| crystal | system | theory | remark | gallium-69 contact hyperfine constant [MHz] | ⁶⁹Ga anisotropic hyperfine parameter b (A∥ = a + 2b) [MHz] |
|---|---|---|---|---|---|
| α-gallium nitride | Os incorporated on the Ga sublattice, charge 0, spin 1/2, about Cs symmetry, nucleus: Ga with 4 N at 1.93 to 1.95 Å, 3.13 Å from the atom with the most spin, mean of 2 alike | HSE06 | the isotropic part lacks core polarization | -36.5 | 3.03 |